Calculated properties

Q: What does HSE06 (partly with r2SCAN force constants) + T-matrix and Boltzmann transport give for the nickel interstitial in monoclinic gallium(III) oxide (q = +2, S = 2/2, without phonon–carrier scattering, n_def = 1×10²⁰ cm⁻³) (remark: the same calculation in r2SCAN missed its lab check on dopants that give free carriers; the defect's scattering is probably a little low; leaves out scattering by the defect's spin or reorientation; the longest shear waves are probably too slow)?
A: The avg. phonon-defect relaxation rate 1/τ_def (f = 1 THz) is 1.2 ns⁻¹.

Task: estimate the r2SCAN + T-matrix and Boltzmann transport result for the cobalt interstitial in Ge (germanium) (q = +1, S = 2/2, without phonon–carrier scattering, n_def = 1×10²⁰ cm⁻³) (remark: this method missed its lab check on dopants that give free carriers; leaves out scattering by the defect's spin or reorientation).
Answer: avg. phonon-defect relaxation rate 1/τ_def (f = 0.5 THz) 0.010 ns⁻¹, avg. phonon-defect relaxation rate 1/τ_def (f = 1 THz) 0.23 ns⁻¹, avg. phonon-defect relaxation rate 1/τ_def (f = 1.5 THz) 2.2 ns⁻¹, avg. phonon-defect relaxation rate 1/τ_def (f = 2 THz) 20 ns⁻¹, avg. phonon-defect relaxation rate 1/τ_def (f = 3 THz) 31 ns⁻¹ and avg. phonon-defect relaxation rate 1/τ_def (f = 4 THz) 28 ns⁻¹

Task: estimate the r2SCAN + T-matrix and Boltzmann transport result for interstitial Ti in cubic BAs in F-43m (charge +1, 3 unpaired electrons, no free-carrier scattering, 1e20 defects/cm³) (remark: this method missed its lab check on dopants that give free carriers; leaves out scattering by the defect's spin or reorientation).
Answer: avg. phonon-defect relaxation rate 1/τ_def (f = 1.5 THz) 0.34 ns⁻¹, avg. phonon-defect relaxation rate 1/τ_def (f = 2 THz) 1.2 ns⁻¹, avg. phonon-defect relaxation rate 1/τ_def (f = 3 THz) 7.5 ns⁻¹, avg. phonon-defect relaxation rate 1/τ_def (f = 4 THz) 50 ns⁻¹, avg. phonon-defect relaxation rate 1/τ_def (f = 6 THz) 130 ns⁻¹ and avg. phonon-defect relaxation rate 1/τ_def (f = 8 THz) 99 ns⁻¹

Task: estimate the r2SCAN + T-matrix and Boltzmann transport result for the nitrogen interstitial in 4H-silicon carbide (polytype 4H, defect charge -1, defect conc. 1E20/cm3, excl. free-carrier scattering) (remark: this method missed its lab check on dopants that give free carriers; the defect's scattering is probably a little low).
Answer: avg. phonon-defect relaxation rate 1/τ_def (f = 2 THz) 0.53 ns⁻¹, avg. phonon-defect relaxation rate 1/τ_def (f = 3 THz) 4.1 ns⁻¹, avg. phonon-defect relaxation rate 1/τ_def (f = 4 THz) 37 ns⁻¹, avg. phonon-defect relaxation rate 1/τ_def (f = 6 THz) 67 ns⁻¹, avg. phonon-defect relaxation rate 1/τ_def (f = 8 THz) 110 ns⁻¹ and avg. phonon-defect relaxation rate 1/τ_def (f = 12 THz) 93 ns⁻¹

Task: estimate the HSE06 (partly with r2SCAN force constants) + T-matrix and Boltzmann transport result for C on In's site in zinc-blende InP in F-43m (charge -1, C relaxed off the site, no free-carrier scattering, 1e20 defects/cm³) (remark: the same calculation in r2SCAN missed its lab check on dopants that give free carriers; the defect's scattering is probably a little low; rough, as its electronic state depends on the k-points).
Answer: avg. phonon-defect relaxation rate 1/τ_def (f = 0.5 THz) 0.097 ns⁻¹, avg. phonon-defect relaxation rate 1/τ_def (f = 1 THz) 2.5 ns⁻¹, avg. phonon-defect relaxation rate 1/τ_def (f = 1.5 THz) 35 ns⁻¹, avg. phonon-defect relaxation rate 1/τ_def (f = 2 THz) 72 ns⁻¹ and avg. phonon-defect relaxation rate 1/τ_def (f = 3 THz) 100 ns⁻¹

Task: estimate the PBEsol (partly with r2SCAN force constants) + T-matrix and Boltzmann transport result for Au on Si's site in zinc-blende GeSi in F-43m (ordered model, charge +1, no free-carrier scattering, 1e20 defects/cm³) (remark: the same calculation in r2SCAN missed its lab check on dopants that give free carriers; rough, as its electronic state depends on the k-points; the real, disordered material conducts heat much less well; the force constants are rough).
Answer: avg. phonon-defect relaxation rate 1/τ_def (f = 0.5 THz) 2.4 ns⁻¹, avg. phonon-defect relaxation rate 1/τ_def (f = 1 THz) 790 ns⁻¹, avg. phonon-defect relaxation rate 1/τ_def (f = 1.5 THz) 210 ns⁻¹, avg. phonon-defect relaxation rate 1/τ_def (f = 2 THz) 140 ns⁻¹, avg. phonon-defect relaxation rate 1/τ_def (f = 3 THz) 110 ns⁻¹ and avg. phonon-defect relaxation rate 1/τ_def (f = 4 THz) 100 ns⁻¹

Q: What does HSE06 (partly with r2SCAN force constants) + T-matrix and Boltzmann transport give for a substitutional carbon impurity at the nitrogen site in AlN (aluminum nitride) (defect charge +5, off-center C resembling an interstitial next to a vacancy, scattering by free carriers excluded, 1e20 defects per cm³) (remark: the same calculation in r2SCAN missed its lab check on dopants that give free carriers; the defect's scattering is probably a little low; the force constants are rough)?
A: The avg. phonon-defect relaxation rate 1/τ_def (f = 2 THz) is 3.0 ns⁻¹, the avg. phonon-defect relaxation rate 1/τ_def (f = 3 THz) is 18 ns⁻¹, the avg. phonon-defect relaxation rate 1/τ_def (f = 4 THz) is 77 ns⁻¹, the avg. phonon-defect relaxation rate 1/τ_def (f = 6 THz) is 420 ns⁻¹, the avg. phonon-defect relaxation rate 1/τ_def (f = 8 THz) is 290 ns⁻¹ and the avg. phonon-defect relaxation rate 1/τ_def (f = 12 THz) is 270 ns⁻¹.

Task: estimate the PBEsol (partly with r2SCAN force constants) + T-matrix and Boltzmann transport result for Sn on Te's site in ZnTe in F-43m (charge -2, no free-carrier scattering, 1e20 defects/cm³) (remark: the same calculation in r2SCAN missed its lab check on dopants that give free carriers; the defect's scattering is probably a little low; the change in the bonds probably reaches beyond the atoms calculated).
Answer: avg. phonon-defect relaxation rate 1/τ_def (f = 0.5 THz) 0.10 ns⁻¹, avg. phonon-defect relaxation rate 1/τ_def (f = 1 THz) 5.5 ns⁻¹, avg. phonon-defect relaxation rate 1/τ_def (f = 1.5 THz) 85 ns⁻¹ and avg. phonon-defect relaxation rate 1/τ_def (f = 2 THz) 54 ns⁻¹

Task: estimate the HSE06 (partly with r2SCAN force constants) + T-matrix and Boltzmann transport result for a substitutional phosphorus impurity at the nitrogen site in beta-silicon nitride (6h N site, q = -2, P off-site, no free-carrier scattering, 1×10²⁰ cm⁻³) (remark: the same calculation in r2SCAN missed its lab check on dopants that give free carriers; the defect's scattering is probably a little low; this method makes the pure crystal's conductivity far too high).
Answer: avg. phonon-defect relaxation rate 1/τ_def (f = 2 THz) 0.82 ns⁻¹, avg. phonon-defect relaxation rate 1/τ_def (f = 3 THz) 11 ns⁻¹, avg. phonon-defect relaxation rate 1/τ_def (f = 4 THz) 56 ns⁻¹, avg. phonon-defect relaxation rate 1/τ_def (f = 6 THz) 200 ns⁻¹, avg. phonon-defect relaxation rate 1/τ_def (f = 8 THz) 210 ns⁻¹ and avg. phonon-defect relaxation rate 1/τ_def (f = 12 THz) 200 ns⁻¹

Q: What does HSE06 (partly with r2SCAN force constants) + T-matrix and Boltzmann transport give for a substitutional sodium impurity at the zinc site in rhombohedral ZnInGaO4 (indium gallium zinc oxide) in R3m, rhombohedral (ordered model, q = -1, n_def = 1×10²⁰ cm⁻³, without phonon-carrier scattering) (remark: the same calculation in r2SCAN missed its lab check on dopants that give free carriers; the defect's scattering is probably a little low; the change in the bonds probably reaches beyond the atoms calculated; the real, disordered material conducts heat much less well)?
A: The avg. phonon-defect relaxation rate 1/τ_def (f = 0.5 THz) is 0.015 ns⁻¹, the avg. phonon-defect relaxation rate 1/τ_def (f = 1 THz) is 0.22 ns⁻¹ and the avg. phonon-defect relaxation rate 1/τ_def (f = 1.5 THz) is 1.4 ns⁻¹.

Q: What does r2SCAN + T-matrix and Boltzmann transport give for a substitutional hydrogen impurity at the selenium site in ZnSe (zinc(II) selenide) (charge state +1, off-center H, free-carrier scattering neglected, defect concentration 1×10²⁰ cm⁻³) (remark: this method missed its lab check on dopants that give free carriers; the defect's scattering is probably a little low)?
A: The avg. phonon-defect relaxation rate 1/τ_def (f = 0.5 THz) is 0.30 ns⁻¹, the avg. phonon-defect relaxation rate 1/τ_def (f = 1 THz) is 7.9 ns⁻¹, the avg. phonon-defect relaxation rate 1/τ_def (f = 1.5 THz) is 64 ns⁻¹, the avg. phonon-defect relaxation rate 1/τ_def (f = 2 THz) is 69 ns⁻¹ and the avg. phonon-defect relaxation rate 1/τ_def (f = 3 THz) is 72 ns⁻¹.

Q: What does r2SCAN + T-matrix and Boltzmann transport give for a substitutional niobium impurity at the gallium site in GaN (gallium(III) nitride) (charge state +1, 1 unpaired electron, free-carrier scattering neglected, defect concentration 1 × 10²⁰ cm⁻³) (remark: this method missed its lab check on dopants that give free carriers; the defect's scattering is probably a little low; leaves out scattering by the defect's spin or reorientation)?
A: The avg. phonon-defect relaxation rate 1/τ_def (f = 1 THz) is 0.42 ns⁻¹, the avg. phonon-defect relaxation rate 1/τ_def (f = 1.5 THz) is 3.3 ns⁻¹, the avg. phonon-defect relaxation rate 1/τ_def (f = 2 THz) is 33 ns⁻¹, the avg. phonon-defect relaxation rate 1/τ_def (f = 3 THz) is 110 ns⁻¹, the avg. phonon-defect relaxation rate 1/τ_def (f = 4 THz) is 53 ns⁻¹ and the avg. phonon-defect relaxation rate 1/τ_def (f = 6 THz) is 35 ns⁻¹.